Simulation summary

| formula | space group | system | functional | remark | result |
|---|---|---|---|---|---|
| VTi2Se6 | C2/m | - | PBEsol+SOC | - | total magnetic moment per atom 0.11 μ_B/atom |
| TaTi2 | P6/mmm | (10-11) face, 4.5 Å slab | r2SCAN | doubtful: a label or description may not fit the structure that was computed | electron work function 4.43 eV |
| BeHgCd3STe4 | Pm | - | PET-OMAD-S (machine-learned potential) | - | ΔHf -0.30 eV per atom |
| GaCu2PtSc4 | R-3m | (10-10) face, 5.3 Å slab | PBEsol | - | electron work function 3.51 eV |
| YPdAuAg | I-4m2 | - | r2SCAN | - | V/N 18.8 Å³ per atom |
| HgK2SeTe | P21/m | (010) face, 9.1 Å slab | PBEsol | - | calculated energy gap 1.83 eV |
| Pd2LaBaP2 | P-3m1 | (11-20) face, 4.2 Å slab | r2SCAN+SOC | - | calculated energy gap 0.00 eV |
| RuCs2F2I3Br | Fmm2 | - | r2SCAN | - | ΔHf -1.59 eV per atom |
| FeNaK2O3 | Cmme | substitutional Br on the O site (next to 1 Fe), 1 in every 12 substituted | r2SCAN+rVV10 | - | M_tot per cell 1 Bohr magnetons; largest local spin magnetic moment μ_spin 3.690 Bohr magnetons |
| W3V2N5 | P-6m2 | neutral vanadium vacancy, 40-atom supercell, elemental reference states | OFR2 | doubtful: it includes the strain energy of another functional's geometry | formation energy E_f 3.20 eV |
| Sn6Ni4Ca | I-42m | (001) face, 14.0 Å slab | optB88-vdW | - | near-Fermi-level density of states (DOS, window half-width ≈ 0.2 eV) 0.486 states/eV per atom |
| Nb6CN2 | P-31m | (10-10) face, 9.2 Å slab | vdW-DF3-opt2 | doubtful: it includes the strain energy of another functional's geometry | surface energy per unit area 2.96 J/m² |
| B2 W0.5Mo0.5 | - | - | r2SCAN | - | cell length a 3.159 Å |
| Zn5AuPd4 | P4/mmm | - | HSE06 | doubtful: it includes the strain energy of another functional's geometry | ΔHf -0.62 eV per atom |
| thortveitite-type In2Ge2O7 | - | substitutional Pt on the Ge site, 1 in every 6 substituted | LDA | doubtful: it includes the strain energy of another functional's geometry | substitution energy E_sub 6.00 eV |
| Al2Ga4P3As3 | Pm | substitutional Pb on the Al site (next to 2 As and 2 P), 1 in every 4 substituted | LDA | doubtful: it includes the strain energy of another functional's geometry | substitution energy E_sub 2.27 eV |
| AlNi2Mo | P4/mmm | (110) face, 3.8 Å slab | WC | - | near-Fermi-level density of states (DOS, window half-width ≈ 0.2 eV) 0.826 states/eV per atom |
| PtPd8Zn2 | C2/m | (100) surface, 13.4 Å film | mBEEF | doubtful: it includes the strain energy of another functional's geometry | surface energy per unit area 1.61 J/m² |
| Mg5STe3Se | Cm | - | PBEsol | - | V/N 29.4 Å³ per atom |
| NbVRa2O6 | I4/mmm | - | PBEsol | not the ground state | cell length a 5.732 Å; lattice constant c 8.108 Å |
| AlNaSe2 | I-42d | - | PBEsol | - | bulk modulus B 29 GPa |
| V5Al3 | C2/m | Mo substituting for V (next to 4 Al and 8 V), 1 in 20 | r2SCAN+SOC | - | near-Fermi-level density of states (DOS, window half-width ≈ 0.4 eV) 0.777 states/eV per atom |
| GaSF | R3m | - | TASK | - | calculated energy gap 4.97 eV |
| Au3Ni5Co2Fe2 | Cm | - | EAM (force field) | - | bulk modulus B 142 GPa |